Calculated properties

Within DFT-r2SCAN, an aluminum-on-platinum substitution in PtTa [Pmma] (sublattice concentration 1/16) is found to have an a-axis length of 4.642 angstrom, a unit-cell edge length b of 2.782 angstrom, a unit-cell parameter c of 5.018 angstrom, a mean dopant-site bond length (CN = 12) of 2.841 angstrom and a volume change per atom of 0.030 %.
Al3TiHf2 [P63/mmc] was studied in DFT-r2SCAN, where its a-axis length equals 5.354 angstrom, its unit-cell parameter c equals 8.662 angstrom, its density equals 7.502 g/cm³, its avg. NN distance r_NN equals 2.754 angstrom and its shortest interatomic distance equals 2.607 angstrom.